clean GaN(0001)-(2×2) with Ga adatoms, reaction Al(CH3)3(g) → Al(CH3)2* + CH3* (dissociative adsorption; Al(CH3)2 goes to the Ga rest atom and CH3 to the Ga adatom) at an adatom and the nearest rest atom (bare Ga and bare Ga), surface supercell of 1.05 nm²; RPBE//r2SCAN+rVV10 (remark: r2SCAN+rVV10 missed its lab check on barriers; a higher saddle may lie on the way; the saddle covers only a later part of the step; the saddle covers only part of the step); activation energy for the back reaction: 0.26 eV
(101) face of alpha-cristobalite (SiO2) bearing 4.9 fluorine atoms per square nanometer, surface F atom (bonded to C of the adsorbate; 0.3 Å above the adsorbate-free surface's top heavy atom) beside reacted CF2 (turned into CF3 (with F from the slab, on Si)), adsorbed at a surface density of 0.61 × 10¹⁴ per cm²; r2SCAN ΔSCF on r2SCAN+rVV10 geometries (remark: its lab check passed, but had no case like this; other products may be lower); BE(F 1s) relative to E_vac of the surface prior to adsorption (single-line experimental calibration): 693.62 eV
individual Mg adatom on the TiN(111) slab whose next-layer N sites are saturated with adsorbed NH, adsorbed without reacting with the surface; RPBE (remark: the same calculation in r2SCAN+rVV10 missed its lab check; an idealized termination); E_b = E_slab + E_atom − E_slab+atom: 0.88 eV
unpassivated θ-TaN(0001), Ta-terminated, ordered monolayer of the carboxylic acid C19H38O2 (R-COOH → RCOO* + ½ H2, R = octadecyl), coverage 5.38 molecules nm⁻², 2 per surface cell; rev-vdW-DF2 (remark: this kind of calculation missed its lab check; such tilts were far too large; a carboxylate has bent over, and binds through its carbon too); tail tilt ⟨θ⟩ from the surface normal: 28 °
one added water molecule (whole or as two hydroxyls) in amorphous Ga-Zn oxide (Ga:Zn = 1:2), at a site beside a void where it rests at charge 0 as two hydroxyls, with O bonded to Ga at 1.92 Å, Zn at 2.00 Å, Zn at 2.19 Å, and O bonded to Ga at 1.86 Å, Zn at 1.95 Å, Fermi level at the conduction band minimum, against water vapour; HSE06 (relaxed in HSE06) (remark: a learned potential made the glass; not checked against measurements, and a related check on crystals missed; without dispersion; one site in one model); defect formation energy E^f[X^q] for q = 0: -1.09 eV
surface-hydroxylated (0001) α-Al2O3 (areal density of bridging OH = 15.3 nm⁻²), Al atom (in C4H10AlO4; bonded to O and C, and to 3 O of the surface) of the adsorbed product of the step O-AlMe(OiPr)* + O3 → O-AlMe(OCMe2-OOOH)* (earlier: AlMe2(OiPr) monomer binds at O-H and loses Me as CH4), adsorbed at a surface density of 0.73 × 10¹⁴ per cm²; r2SCAN ΔSCF on r2SCAN+rVV10 geometries (remark: its lab check passed, but had no case like this; its calibration, in a metal, may not carry over; the product may have lower forms); BE(Al 2p3/2) relative to E_vac of the surface prior to adsorption (single-line experimental calibration): 77.64 eV
(-111) facet of monoclinic HfO2 hydroxylated to 2.3 terminal and 2.3 bridging OH sites per nm², band of the bend of OH bonded to two Hf (the higher in wavenumber of 2 such; one mode per cell) at the reacting site before the step O-MoF5* + H2O → O-MoF4(OH)* + HF (earlier: MoF6 binds at O-H and loses F as HF), simulation cell of 1.3 nm²; PBEsol (remark: not checked against measurements; other bonds also changed, which the equation doesn't show; rough, from few k-points); in-plane infrared intensity I_x + I_y per cell: 250 km/mol
a-InGaZnO4 cooled at a rate of 270 × 10¹² K/s, O atom (bonded to 3 Zn; to 1 In and 3 Zn without the defect; 2.92 Å from the defect) at an O vacancy with one H 3.5 Å away (charge -1; as H on metal; the missing O was bonded to 1 In and 3 Zn; the metals nearest to the vacant site are In at 1.6 Å, In at 1.8 Å, Zn at 2.0 Å, Zn at 3.6 Å and In at 3.9 Å); r²SCAN (remark: such values missed their lab check; a learned potential made the glass; metals trap two of the electrons, and in HSE06 such forms are almost never as stable as charge +1; includes a lasting rearrangement of the glass); ¹⁷O quadrupole coupling C_Q (eQV_zz/h): 4.71 MHz; asymmetry parameter η of the electric field gradient tensor: 0.65
perfect crystal of hcp Ru, uniaxial extension normal to (11-21), 0 K, transverse dimensions held constant, no shearing, minimal periodic cell forbids slip, + = tension; PBEsol; tensile stress at 0% strain: 0.1 GPa; tensile stress at 3% strain: 16.6 GPa; tensile stress at 6% strain: 29.0 GPa; tensile stress at 9% strain: 37.9 GPa; tensile stress at 12% strain: 44.0 GPa; tensile stress at 15% strain: 47.8 GPa
rocksalt MgO, Ag(Mg), N↑ − N↓ equivalent to 1 μB at q = 0 and 0 μB at q = -1; HSE06 + one-dimensional multiphonon theory (remark: from an extrapolated curve; other routes probably dominate; depends on where the coupling is taken; such values missed their lab check badly, and real capture can be far faster); direct nonradiative multiphonon hole capture cross section at room temperature, initial charge state -1: 1.6e-21 cm²; direct nonradiative multiphonon hole capture cross section at T = 150 K, initial charge state -1: 1.7e-21 cm²; direct nonradiative multiphonon hole capture cross section at T = 450 K, initial charge state -1: 3e-21 cm²; hole capture coefficient C_p at room temperature by direct multiphonon capture, initial charge state -1: 1.3e-14 cm³/s; thermal activation energy of σ_p near 300 K, hole capture by the defect in charge state -1: 0.02 eV
reactant-side complex (gas-phase protolysis, GeCl(OH)3 + H2O → Ge(OH)4 + HCl), singlet state; PW6B95-D3(BJ)//ωB97X-D3(BJ) (remark: not checked against measurements); 298 K enthalpy referenced to the isolated reactants: -29.6 kJ mol⁻¹
cubic GaAs, Be(Ga)–Vac(As) pair, N↑ − N↓ equivalent to 1 μB at q = -1 and 0 μB at q = -2; DD-r2SCAN + one-dimensional multiphonon theory with HSE06 coupling (remark: one charge is never the lowest (negative U); the pair isn't bound at some charges; one vibration describes it poorly; such values missed their lab check badly, and real capture can be far faster); direct non-radiative multiphonon capture cross-section for electrons at room temperature, defect initially in charge state -1: 1.1e-16 cm²
non-crystalline ZnSnO3, reaction Zn-O + H2O → Zn-OH + H-O of one molecule with one Zn-O bond, one site picked for a low TS, d(Zn–O) = 2.01 Å, CN(attacked Zn) = 4 O, CN(leaving O) = 2 Sn + 1 Zn, angles to the bond at O = 98°, 132°; PBE0-D3(BJ) on r2SCAN+rVV10 geometries (remark: the same calculation in r2SCAN+rVV10 missed its lab check on reaction energies; a learned potential made the glass; other bonds change too; the search is unsure in glasses with a metal; includes a lasting rearrangement of the glass); overall reaction energy from the free gas molecule and guest-free glass to the product (negative if downhill): -0.19 eV
4H-SiC (P63mc), P on C's site next to Sc on Si's site, 4H polytype, charge +1, spin 1/2, on the quasi-cubic site of C and the quasi-cubic site of Si, about Cs symmetry, nucleus: Si with 4 C at 1.84 to 1.94 Å, 1.91 Å from the atom with the most spin; PBEsol on HSE06 geometries; atomic spin population (Voronoi partitioning): 0.007 electrons
C on Si's site near the interface of nitrided SiO2 on the polar faces of 4H-SiC, nitrided SiO2/4H-SiC(000-1) interface 2 (C face), 2.7 Å into the a-SiO2, site coordinated by 4 O; HSE06 (remark: one site in one model; shallow levels aren't counted); lowest-energy charge state throughout the 4H-SiC gap: 0.00 e
amorphous In-Ga-Zn oxide (In:Ga:Zn = 1:1:2), O atom (bonded to 2 Ga and 1 Zn; 2.88 Å from the defect) at an O vacancy (charge +2; the missing O was bonded to 1 In and 2 Ga; nearest metals Ga at 1.8 Å, In at 2.4 Å, Ga at 2.7 Å, Ga at 3.2 Å and In at 3.6 Å); LAK on r2SCAN geometries (remark: such values missed their lab check; a learned potential made the glass); ¹⁷O quadrupole coupling C_Q (eQV_zz/h): 3.73 MHz
reaction Rh(C2H4)2(acac)* → Rh(CH3C(O)CHC(CH2)O)(C2H4)2* + H* on Rh(111) precovered with 10.2 O per nm², 1.57 nm² cell, acac: acetylacetonate; harmonic transition-state theory on rev-vdW-DF2 (remark: this method missed its lab check on clean surfaces' barriers; includes a transfer of charge that depends on the cell, and is probably overstated; may be too fast, as any rise to the separated fragments isn't counted); log10 of the forward rate constant in s⁻¹ at 200 °C: 1.2; log10 of the forward rate constant in s⁻¹ at 300 °C: 3.1; log10 of the forward rate constant in s⁻¹ at 400 °C: 4.5
C (Fd-3m), Mg on C's site next to Sn on C's site, charge -1, spin 1/2, about C1 symmetry, nucleus: C with 4 C at 1.51 to 1.55 Å, 2.26 Å from the atom with the most spin; HSE06; A_iso(¹³C): 30.8 MHz; axial component b of the carbon-13 hyperfine tensor (A∥ = a + 2b): 1.93 MHz; atomic spin population (Voronoi partitioning): 0.021 electrons; local s-channel spin population (PAW-sphere projection): 0.004 electrons; atomic p spin population ρ_p (PAW sphere): 0.008 electrons
amorphous In-Ga-Zn oxide (In:Ga:Zn = 2:3:1), H atom (neighbours Ga at 1.53 Å (which has 3 O); nearest O at 2.55 and 2.57 Å) at interstitial H (charge -1; as H on metal; nearest metals Ga at 1.5 Å, Ga at 2.4 Å, Ga at 2.8 Å, Ga at 3.1 Å and Ga at 3.3 Å); LAK on r2SCAN geometries (remark: such values missed their lab check, which had only other elements; a learned potential made the glass; usually not the lowest form at this charge; includes a lasting rearrangement of the glass); ²H quadrupole coupling C_Q (eQV_zz/h): 0.087 MHz; asymmetry parameter η of the electric field gradient tensor: 0.11
(100)-oriented LiF surface, ligand transfer F* + SOCl2 → Cl* + SOFCl, which hands Cl to a top Li atom (originally bonded to 5 F), cell area 1.18 nm²; ωB97M-V//r2SCAN+rVV10 (remark: r2SCAN+rVV10 missed its lab check on barriers; a lower path may exist); activation energy from the adsorbed state: 1.34 eV; TS energy relative to separated reactants: 0.93 eV; backward barrier from the adsorbed product state: 1.27 eV; overall activation barrier including product desorption (maximum energy increase from any state to a subsequent one): 1.34 eV
amorphous In-Ga oxide (In:Ga = 2:1), 48 In atoms, defect-free, quenched sample 7; r²SCAN (remark: not checked against measurements; a learned potential made the glass); mean initial-state In 1s BE shift of the 13 atoms with 5 O nearest neighbors (vs. the overall In mean): 0.01 eV; mean initial-state In 1s BE shift of the 32 atoms with 6 O nearest neighbors (vs. the overall In mean): -0.01 eV
amorphous In-Ga-Zn oxide (In:Ga:Zn = 1:3:2), O atom (bonded to 1 In, 1 Ga and 1 Zn; 2.95 Å from the defect) at interstitial H (charge -1; as H on metal; nearest metals Zn at 1.7 Å, Zn at 1.7 Å, Ga at 2.6 Å, Ga at 3.0 Å and Zn at 3.6 Å); r²SCAN (remark: not checked against measurements; a learned potential made the glass; usually not the lowest form at this charge; without the cell's charged background, about 0.2 eV higher per unit of positive charge; with the core hole its sign may differ); initial-state O 1s core-level binding energy shift relative to the O average in the defect-free film: -0.46 eV; initial-state chemical shift of the O 1s XPS binding energy from the same atom's defect-free value: 0.06 eV
HCOOH(ads) → CHOH(ads) + O(ads) on Ir(111) with 1.9 nm⁻² of preadsorbed hexafluoroacetylacetonate, 1.61 nm² cell, hfac: hexafluoroacetylacetonate; harmonic transition-state theory on optB88-vdW//rev-vdW-DF2 (remark: the same calculation in rev-vdW-DF2 missed its lab check on clean surfaces' barriers; any barrier to entering the layer is left out); base-10 logarithm of the reaction probability per incident gas molecule at 300 °C, if not blocked by the layer: -6.5
reaction SiHCl3* → SiHCl2* + Cl* on Si-terminated PtSi(011) (axes b < a < c) precovered with 6.3 Cl per nm², A = 1.58 nm²; rev-vdW-DF2 (remark: this method missed its lab check on clean surfaces' barriers; the barrier may be too high, as the path starts above the reactants' lowest state; the surface itself rearranges); activation energy (E_a) relative to the adsorbed reactant state: 2.31 eV; transition-state energy referenced to the vapour-phase reactant: 1.99 eV
o-phase Hf0.5Zr0.5O2(100) on an amorphous SiO2 layer, Hf atom (bonded to 7 O at 2.03 to 2.57 Å; 3.7 Å from the defect's centre; 1.0 Å into the orthorhombic Hf0.5Zr0.5O2 from the interface) at an O vacancy with added 2 H (charge +4; 0.7 Å into the amorphous SiO2 from the interface) in a stack; PBEsol ΔSCF on HSE06 geometries (remark: atoms' shifts narrowly missed their lab check; one small model of the interface; the alloy is an ordered stand-in; the passivant doesn't stay bonded at the defect; the frozen core made Hf's shifts 21% too large in test molecules); Hf 4f core-level binding energy shift, referenced to the mean line inside orthorhombic Hf0.5Zr0.5O2 without the defect: 1.53 eV; initial-state term of the Hf 4f binding-energy shift relative to the average line in the orthorhombic Hf0.5Zr0.5O2 without the defect: 1.43 eV; Hf 4f ΔBE, final-state part (ref. mean line inside defect-free o-Hf0.5Zr0.5O2): 0.10 eV
reaction HfCp2N* → HfCpN* + (Cp)* on Hf/N-terminated HfN(100); harmonic transition-state theory on rev-vdW-DF2 (remark: this method missed its lab check on barriers; an adsorbate's ring lies on the surface, and has nearly left its metal); log10 of the forward rate constant in s⁻¹ at 200 °C: 8.8; log10 of the forward rate constant in s⁻¹ at 300 °C: 9.6; log10 of the forward rate constant in s⁻¹ at 400 °C: 10.1
(110)-oriented CuCl surface, reaction Cu* + Cl* + CH4(g) → Cu vacancy + Cu(CH3)(g) + HCl(g) at a top Cu atom (originally bonded to 3 Cl), cell area 1.60 nm²; rev-vdW-DF2//r2SCAN+rVV10 (remark: r2SCAN+rVV10 missed its lab check on which materials etch; the whole slab distorted, so it may not be the real surface); ΔE_overall per atom removed: 3.79 eV
H-covered 4H-SiC(0001), reaction Cl(g) + H* → HCl(g) (abstraction by a radical) at a surface Si atom, 0.98 nm² cell; r2SCAN+rVV10 (remark: this method missed its lab check on barriers; no saddle was found); barrier height relative to the starting point of the path: 0.00 eV; overall E_a (max. rise from any state to a later state, incl. desorption): 0.27 eV
HfZrO4 (Pc), C(O)–La(Zr) pair, alloy with ordered site occupancies, energetically preferred defect structure taken separately for each charge; DD-r2SCAN (remark: not checked against measurements); relaxation volume of the defect with charge +1, electron chemical potential at the VBM: 15.9 Å^3; defect relaxation volume in charge state +1 at E_F = E_CBM: 18.1 Å^3; slope of defect formation energy vs. (001) biaxial tensile strain, charge state +1, Fermi level at VBM: -413 meV/%; slope of defect formation energy vs. tensile strain, uniaxial stress along [100], charge +1, Fermi level at the valence band edge: -258 meV/%
Al2O3-covered Si(001), Si atom (bonded to 1 O at 1.81 Å and 2 Si at 2.33 Å; 0.0 Å from the defect's centre; 0.6 Å into the Si from the interface) at a Si dangling bond (backed by two Si and one O) (charge -1; 0.6 Å into the Si from the interface) in a stack; r2SCAN ΔSCF on HSE06 geometries (remark: atoms' shifts narrowly missed their lab check; one small model of the interface; the frozen core made Si's shifts 12% too large in test molecules); Si 2p CLS vs. the same atom with the defect absent: -0.99 eV
O vacancy close to the o-HfO2(100)/a-Al2O3 heterointerface, distance into orthorhombic HfO2 from interface 2: 2.8 Å, site with 4 Hf bonds; HSE06 (remark: one site in one model; this method missed its lab check); isotropic Hf-177 hyperfine coupling constant of the atom with the largest spin density, charge state -1: -20.8 MHz
the gas-phase dissociative electron attachment e⁻ + SbMe2(NEt2) → SbMe(NEt2) + CH3⁻; r2SCAN-D4//ωB97X-D3(BJ) (remark: not checked against measurements); thermochemical reaction threshold ΔE(0 K): 2.30 eV